DFT results

Within r²SCAN, Au<sub>9</sub>Pd<sub>2</sub>Sr<sub>3</sub> (#71) is found to have a ΔE<sub>f</sub> of -0.58 eV/atom. Within r²SCAN+rVV10, AlLaBaSe<sub>4</sub> (#11) is found to have a ΔE<sub>f</sub> of -1.94 eV/atom. Within r²SCAN, K<sub>4</sub>Rb<sub>3</sub>O<sub>4</sub> (#38) is found to have a ΔE<sub>f</sub> of -1.03 eV/atom. Within r²SCAN+rVV10, PuF<sub>5</sub> (#87) is found to have a ΔE<sub>f</sub> of -3.38 eV/atom. GaCoTb<sub>3</sub>S<sub>7</sub> (#173) was studied in r²SCAN, where its ΔE<sub>f</sub> equals -1.75 eV/atom. Bi<sub>4</sub>Pd<sub>7</sub>Ca<sub>3</sub> (#12) was studied in r²SCAN, where its ΔE<sub>f</sub> equals -0.60 eV/atom. Within r²SCAN, HoCuO3 (Pbcm) is found to have a ΔE<sub>f</sub> of -2.34 eV/atom. La2V2N3 (C2/m) was studied in r²SCAN, where its ΔE<sub>f</sub> equals -1.27 eV/atom. YbEu<sub>2</sub>AsCl<sub>3</sub> (#123) was studied in r²SCAN+rVV10, where its ΔE<sub>f</sub> equals -2.29 eV/atom. MnBaKO<sub>4</sub> (#62) was studied in r²SCAN+U, where its ΔE<sub>f</sub> equals -2.24 eV/atom. Within r²SCAN, Lu<sub>3</sub>SbO<sub>7</sub> (#2) is found to have a ΔE<sub>f</sub> of -3.20 eV/atom. C<sub>14</sub>H<sub>14</sub>O<sub>6</sub> (#2) was studied in r²SCAN+rVV10, where its ΔE<sub>f</sub> equals -0.36 eV/atom. Co<sub>4</sub>CaB<sub>4</sub> (#86) was studied in r²SCAN, where its ΔE<sub>f</sub> equals -0.34 eV/atom. Al<sub>4</sub>PdBa<sub>2</sub>Si<sub>3</sub> (#115) was studied in r²SCAN, where its ΔE<sub>f</sub> equals -0.40 eV/atom. KRbCs<sub>2</sub>Br<sub>4</sub> (#10) was studied in r²SCAN+rVV10, where its ΔE<sub>f</sub> equals -1.99 eV/atom. Au<sub>7</sub>Ag<sub>2</sub>Cu<sub>2</sub> (#44) was studied in r²SCAN, where its ΔE<sub>f</sub> equals 0.02 eV/atom. Within r²SCAN, Au<sub>3</sub>Cu<sub>2</sub>Ba (#191) is found to have a ΔE<sub>f</sub> of -0.36 eV/atom. Zr8C4ON3 (R-3m) was studied in r²SCAN, where its ΔE<sub>f</sub> equals -1.64 eV/atom. FrKH2 (R-3m) was studied in r²SCAN+rVV10, where its ΔE<sub>f</sub> equals -0.24 eV/atom. SnHfS<sub>4</sub> (#12) was studied in r²SCAN+rVV10, where its ΔE<sub>f</sub> equals -1.10 eV/atom. Within r²SCAN+rVV10, KYCuBr6 (C2) is found to have a ΔE<sub>f</sub> of -1.50 eV/atom. Within r²SCAN, Pt<sub>2</sub>PdGe<sub>4</sub> (#12) is found to have a ΔE<sub>f</sub> of -0.37 eV/atom. Rh<sub>2</sub>Ni<sub>2</sub>Ti<sub>3</sub>As<sub>4</sub> (#6) was studied in r²SCAN, where its ΔE<sub>f</sub> equals -0.78 eV/atom. GaPt<sub>4</sub>Mg<sub>3</sub> (#139) was studied in r²SCAN, where its ΔE<sub>f</sub> equals -0.88 eV/atom.